Computed values

[HSEsol] La2BiAs in P4/mmm, pressurized to 2 GPa: calculated band gap Eg = 0.0 eV
[MS-B86bl] LuScSi2 in Amm2: mean density of states in a window of roughly ±0.2 eV centred on EF = 0.471 states/eV per atom, mean magnitude of the group velocity on the Fermi surface = 4.848 10⁵ m/s
[EAM (force field)] Co3Cu in Pmmn: volume = 11 Å3/atom
[EAM (force field)] TiAl7 in Fm-3m: lowest zone-centre optic mode frequency (negative when imaginary) = 121.3 cm-1
[MS-PBEl] Zn3HfSnO7 in I4mm (remark: doubtful: it includes the strain energy of another functional's geometry): ΔEf = -1.4 eV atom⁻¹
[r²SCAN+SOC] Hf2TiMoN2 in Amm2: mean density of states in a window of roughly ±0.2 eV centred on EF = 0.477 states/eV per atom
[PBEsol] Hf2SSeTe2 in Pmm2: calculated band gap Eg = 0.0 eV
[PET-MAD-S 1.6+D3(BJ) (machine-learned potential)] Cd2Mg4S3Se3 in P3m1: volume = 25 Å3/atom